a ZrPt2Si2(100) slab (P4/nmm) (7.8 Å film) was studied in DFT-HSE06 (remark: doubtful: it includes the strain energy of another functional's geometry), where its surface energy equals 1.83 J/m².

The (101) surface of Ti5Fe4Ga (P4/mmm) (8.6 Å film) was studied in DFT-PBEsol, where its surface energy equals 2.81 J/m².